formula; space group; case; method; remark; result; measured
YFe2Ga2C; P4/mmm; -; r²SCAN; doubtful: a missing or small moment may come from starting with too little spin, or none; DOS within ~0.4 eV of EF 0.525 states/eV per atom; -
InPt2Ca2; C2/c; Ni_Pt center, dopant: Ni, 8.33%; PBEsol; -; DOS within ~0.4 eV of EF 0.404 states/eV per atom; -
La2Rh4GaAs3; C222; -; r²SCAN; -; DOS within ~0.4 eV of EF 0.626 states/eV per atom; -
Ru2YCP; C2/c; -; rev-vdW-DF2; -; DOS within ~0.4 eV of EF 0.363 states/eV per atom; -
inverse spinel Fe2NiO4; Imma; -; PBEsol; doubtful; "DOS within ~0.4 eV of EF 0.556 states/eV per atom; spin polarisation in the vicinity of the Fermi level -80.49 %; highest spin magnetic moment among all atomic sites 3.221 μ_B"; Fe2NiO4 (inverse spinel, Fd-3m): ordered moment = 4.86 μB (for Fe, tetrahedral A site, neutron diffraction)
Cr2MnTeO8; Cmmm; neutral Te_Cr center, supercell of 24 atoms; optB88-vdW; not the ground state; "DOS within ~0.4 eV of EF 0.301 states/eV per atom; spin polarisation in the vicinity of the Fermi level 42.00 %; cell spin magnetic moment 12.2 μ_B; highest spin magnetic moment among all atomic sites 2.534 μ_B"; -
GaZnCu2Te4; I-42m; -; HSE06; -; DOS within ~0.4 eV of EF 0.382 states/eV per atom; -
orthorhombic Co2Si; -; -; LDA; -; "DOS within ~0.4 eV of EF 1.046 states/eV per atom; spin polarisation in the vicinity of the Fermi level -4.01 %; highest spin magnetic moment among all atomic sites 0.197 μ_B"; -
IrWNbO9; P3; neutral W_i center, supercell of 36 atoms; GAM; -; DOS within ~0.4 eV of EF 0.399 states/eV per atom; -
CuMgBa; P4/nmm; neutral V_Mg center, supercell of 24 atoms; PBEsol; -; DOS within ~0.4 eV of EF 0.719 states/eV per atom; -
Pd5Ba; P6/mmm; La_Ba center, 1 in every 6 substituted; HSE06; -; DOS within ~0.4 eV of EF 0.626 states/eV per atom; -
MoW2Ta; P4/mmm; Hf_Ta center, 1 in every 8 substituted; PBEsol; -; DOS within ~0.4 eV of EF 0.443 states/eV per atom; -